Zn3SiO5 (R3m) by a calculation of effective masses (r2SCAN on HSE06's structure, without spin-orbit coupling) -> hole effective mass in the lightest direction 10.37 m0, mh* along the heaviest direction 20.1 m0, separation ΔE between the top valence band and the next lower band at the hole band edge 0.24 eV, minimum energy separation to the next conduction band for states near the CBM 4.63 eV, minimum splitting between the top two valence bands near the VBM 0.02 eV
AgCl5K2Pd (P4/mmm, no. 123) by a calculation of effective masses (r2SCAN on HSE06's structure, without spin-orbit coupling) -> hole effective mass in the lightest direction 0.56 m0, mh* along the heaviest direction 0.75 m0, separation ΔE between the top valence band and the next lower band at the hole band edge 0.66 eV, minimum energy separation to the next conduction band for states near the CBM 3.93 eV, minimum splitting between the top two valence bands near the VBM 0.50 eV, maximum electron or hole effective mass over all directions (r2SCAN) 0.75 m0
MgO (Pm-3m, no. 221) by a calculation of effective masses (r2SCAN on HSE06's structure, without spin-orbit coupling) -> hole effective mass in the lightest direction 1.12 m0, mh* along the heaviest direction 1.12 m0, separation ΔE between the top valence band and the next lower band at the hole band edge 3.00 eV, minimum energy separation to the next conduction band for states near the CBM 5.00 eV, minimum splitting between the top two valence bands near the VBM 3.00 eV
orthorhombic LaO4Ta by a calculation of effective masses (r2SCAN on HSE06's structure, without spin-orbit coupling) -> hole effective mass in the lightest direction 1.46 m0, mh* along the heaviest direction 21.34 m0, separation ΔE between the top valence band and the next lower band at the hole band edge 0.22 eV, minimum energy separation to the next conduction band for states near the CBM 0.00 eV, minimum splitting between the top two valence bands near the VBM 0.00 eV
double perovskite Ba2CaO6Te by a calculation of effective masses (r2SCAN on HSE06's structure, without spin-orbit coupling) -> hole effective mass in the lightest direction 2.49 m0, mh* along the heaviest direction 2.49 m0, separation ΔE between the top valence band and the next lower band at the hole band edge 0.00 eV, smallest r²SCAN direct gap between the first and second conduction bands near the band edge 1.01 eV, minimum splitting between the top two valence bands near the VBM 0.00 eV
N2TeTh2 (I4/mmm, no. 139) by a calculation of effective masses (r2SCAN on HSE06's structure, without spin-orbit coupling) -> hole effective mass in the lightest direction 0.40 m0, mh* along the heaviest direction 1.03 m0, separation ΔE between the top valence band and the next lower band at the hole band edge 0.00 eV, minimum energy separation to the next conduction band for states near the CBM 0.48 eV, minimum splitting between the top two valence bands near the VBM 0.00 eV, direction-averaged effective mass of electrons or holes, whichever is heavier (r2SCAN) 0.80 m0
LiSbSe2Zn3 (Imm2, no. 44) by a calculation of effective masses (r2SCAN on HSE06's structure, without spin-orbit coupling) -> hole effective mass in the lightest direction 0.15 m0, mh* along the heaviest direction 19.23 m0, separation ΔE between the top valence band and the next lower band at the hole band edge 1.33 eV, minimum energy separation to the next conduction band for states near the CBM 1.54 eV, minimum splitting between the top two valence bands near the VBM 0.21 eV, direction-averaged effective mass of electrons or holes, whichever is heavier (r2SCAN) 0.39 m0
GeInTe3 (R-3, no. 148) by a calculation of effective masses (r2SCAN on HSE06's structure, without spin-orbit coupling) -> hole effective mass in the lightest direction 0.534 m0, mh* along the heaviest direction 9.338 m0, separation ΔE between the top valence band and the next lower band at the hole band edge 0.19 eV, max(⟨me*⟩, ⟨mh*⟩) 0.78 m0